At the r²SCAN level, HfNbRhTi (P4mm) shows a Hf 5d PDOS at E_F (states/eV/Hf atom) of 0.84, a Ti 3d PDOS at E_F (states/eV/Ti atom) of 1.16, a Nb 4d PDOS at E_F (states/eV/Nb atom) of 1.07 and a Rh 4d PDOS at E_F (states/eV/Rh atom) of 0.55.

At the r2SCAN+rVV10 level, AsGe2La6S3 (C2/m) shows a La 5d PDOS at E_F (states/eV/La atom) of 0.30, a La 4f PDOS at E_F (states/eV/La atom) of 0.044, a Ge 4s PDOS at E_F (states/eV/Ge atom) of 0.00, a Ge 4p PDOS at E_F (states/eV/Ge atom) of 0.14, an As 4s PDOS at E_F (states/eV/As atom) of 0.00 and an As 4p PDOS at E_F (states/eV/As atom) of 0.052.

According to r²SCAN, Au4In7Y3 (C2/m) has an Y 4d PDOS at E_F (states/eV/Y atom) of 0.61, an Au 5d PDOS at E_F (states/eV/Au atom) of 0.066, an In 5s PDOS at E_F (states/eV/In atom) of 0.041 and an In 5p PDOS at E_F (states/eV/In atom) of 0.23.

At the r²SCAN level, Cr4NiTi9 (P63/mmc) shows a Ti 3d PDOS at E_F (states/eV/Ti atom) of 0.84, a Cr 3d PDOS at E_F (states/eV/Cr atom) of 0.81 and a Ni 3d PDOS at E_F (states/eV/Ni atom) of 0.40.

According to r²SCAN, InMg3Sn4 (P4/mmm) has an In 5s PDOS at E_F (states/eV/In atom) of 0.20, an In 5p PDOS at E_F (states/eV/In atom) of 0.25, a Sn 5s PDOS at E_F (states/eV/Sn atom) of 0.079 and a Sn 5p PDOS at E_F (states/eV/Sn atom) of 0.53.

At the r²SCAN level, Mg2TiZn6 (P6/mmm) shows a Ti 3d PDOS at E_F (states/eV/Ti atom) of 1.00 and a Zn 3d PDOS at E_F (states/eV/Zn atom) of 0.008.

At the r2SCAN+U level, Cl8Fe2Li3 (C2/m) shows a Fe 3d PDOS at E_F (states/eV/Fe atom) of 2.57 and a Cl 3p PDOS at E_F (states/eV/Cl atom) of 0.18.

At the r2SCAN+rVV10 level, Hg4ZnTe5 (R3m) shows a Hg 5d PDOS at E_F (states/eV/Hg atom) of 0.001, a Zn 3d PDOS at E_F (states/eV/Zn atom) of 0.00, a Te 5s PDOS at E_F (states/eV/Te atom) of 0.00 and a Te 5p PDOS at E_F (states/eV/Te atom) of 0.005.